We ran SevenNet-l3i5 (machine-learned potential) on tetragonal BaSrCa2Bi2O (No. 107) and found that its softest optical mode frequency at q = 0 (negative if unstable) is 41.51 cm-1.
We ran SevenNet-0+D3(BJ) (machine-learned potential) on Sr3Sc4O9 (R3) and found that its softest optical mode frequency at q = 0 (negative if unstable) is 14.51 cm-1.
We ran SevenNet-l3i5 (machine-learned potential) on orthorhombic CoAl2SO8 (No. 65) and found that its softest optical mode frequency at q = 0 (negative if unstable) is -175.4 cm-1.
When Zr3AlP (Cmcm) is calculated with GGA-PBEsol, the softest optical mode frequency at q = 0 (negative if unstable) is 82.10 cm-1.
When tetragonal La12Pb3Al (No. 123) is calculated with GGA-PBEsol, the softest optical mode frequency at q = 0 (negative if unstable) is 31.41 cm-1.
When triclinic AgGaCl3Br (No. 1) is calculated with GGA-PBEsol, the softest optical mode frequency at q = 0 (negative if unstable) is 26.28 cm-1, the average high-frequency dielectric constant is 3.143 and the mean long-wavelength refractive index is 1.773.
When Nb2V3Mo (R-3m) is calculated with GGA-PBEsol, the softest optical mode frequency at q = 0 (negative if unstable) is 174.1 cm-1.
When Mg2Ni3As (R-3m) is calculated with PET-OMat-S (machine-learned potential), the softest optical mode frequency at q = 0 (negative if unstable) is 98.31 cm-1.
When orthorhombic TaRhCu2Ni2 (No. 44) is calculated with HSE, the softest optical mode frequency at q = 0 (negative if unstable) is 80.47 cm-1.
We ran PET-OMat-S (machine-learned potential) on tetragonal NpSbSe (No. 129) and found that its softest optical mode frequency at q = 0 (negative if unstable) is 57.98 cm-1.
We ran SevenNet-l3i5 (machine-learned potential) on cubic calcium titanium sulfide (No. 221) and found that its softest optical mode frequency at q = 0 (negative if unstable) is -98.31 cm-1.
When YI3 (P63/m) is calculated with PBEsol+U, the softest optical mode frequency at q = 0 (negative if unstable) is 22.54 cm-1.
When monoclinic NiAgCu6 (No. 10) is calculated with EAM (force field), the softest optical mode frequency at q = 0 (negative if unstable) is 19.95 cm-1.
When monoclinic ordered Sn0.25Si0.75O2 (No. 5) is calculated with rigid-ion Morse (force field), the softest optical mode frequency at q = 0 (negative if unstable) is 87.38 cm-1.
When trigonal MgSnBr6 (No. 149) is calculated with GGA-PBEsol, the softest optical mode frequency at q = 0 (negative if unstable) is 51.41 cm-1.
When trigonal CsRbZnFeH6 (No. 156) is calculated with GGA-PBEsol, the softest optical mode frequency at q = 0 (negative if unstable) is 56.11 cm-1.
We ran PET-OMat-S (machine-learned potential) on tetragonal Y2Mn3OsSi4 (No. 115) and found that its softest optical mode frequency at q = 0 (negative if unstable) is 99.92 cm-1.
We ran MACE-MPA-0+D3(BJ) (machine-learned potential) on CB4Cl6O (R3m) (at 1.5 GPa) and found that its softest optical mode frequency at q = 0 (negative if unstable) is 19.36 cm-1.
When orthorhombic Ni3Sn2Bi (No. 63) is calculated with PET-OMat-S (machine-learned potential), the softest optical mode frequency at q = 0 (negative if unstable) is 72.73 cm-1.
We ran PET-OMat-S (machine-learned potential) on NbFe6Ge4Si2 (P6/mmm) and found that its softest optical mode frequency at q = 0 (negative if unstable) is 112.5 cm-1.
We ran r²SCAN on orthorhombic Au3NbS2Se2 (No. 35) and found that its softest optical mode frequency at q = 0 (negative if unstable) is 22.27 cm-1.
We ran EAM (force field) on Fe7Co2 (P-3m1) and found that its softest optical mode frequency at q = 0 (negative if unstable) is 123.7 cm-1.
When 2H-silver gallium oxide is calculated with MACE-MPA-0 (machine-learned potential), the softest optical mode frequency at q = 0 (negative if unstable) is 47.97 cm-1.
We ran LDA on In2BiAs (P-4m2) and found that its softest optical mode frequency at q = 0 (negative if unstable) is 31.79 cm-1.